DFT results

## bare (110) face of molybdenum, reaction [C5H13O2Si]* + Mo(CO)6 → [C5H13O2Si]Mo(CO)5* + CO at a full inhibitor layer of trimethoxy(propyl)silane (bound by Si(nPr)(OMe)3 → SiC5H13O2* + CH2O* + ½ H2; 2.0 per nm²), 1.54 nm² cell, gas at 10 Pa
transition-state theory on optB88-vdW//r2SCAN+rVV10 results
remark: not checked against measurements; from a constrained structure, not a true saddle; the top may be a constrained point on the way into the layer; with estimated vibrations
log10 of the net rate per site in s⁻¹, ignoring competing reactions (150 °C): -6.0
log10 of the net rate per site in s⁻¹, ignoring competing reactions (250 °C): -5.9
log10 of the net rate per site in s⁻¹, ignoring competing reactions (350 °C): -5.2

## bare Ru(0001), reaction [C4H9S]* + HfCp2Me2 → Me* + [C4H9S]Hf(C5H5)2Me (HfCp2Me2 = bis(cyclopentadienyl)dimethylhafnium) at a full inhibitor layer of butanethiol (bound by BuSH → C4H9S* + ½ H2; 5.7 per nm²), 1.57 nm² cell, gas at 10 Pa
transition-state theory on optB88-vdW//r2SCAN+rVV10 results
remark: not checked against measurements; an inhibitor lifts off the surface, over an unknown barrier; from a constrained structure, not a true saddle; the final products' energy is unknown; with estimated vibrations
log10 of the net rate per site in s⁻¹, ignoring competing reactions (150 °C): -74.7
log10 of the net rate per site in s⁻¹, ignoring competing reactions (250 °C): -61.1
log10 of the net rate per site in s⁻¹, ignoring competing reactions (350 °C): -51.8